First-principles data

zircon-type ZrSiO$_{4}$, Si-site Ti (Ti$_\text{Si}$)
functional: DFT (r2SCAN)
remark: this charge state isn't settled
shortest Ti–O bond length, q = +2: 1.78 Å
Ti dopant offset from the lattice site at q = +2: 1.03 Å
shortest Ti–O bond length, q = +1: 1.76 Å
Ti dopant offset from the lattice site at q = +1: 0.07 Å
shortest Ti–O bond length, q = 0: 1.79 Å
Ti dopant offset from the lattice site at q = 0: 0.00 Å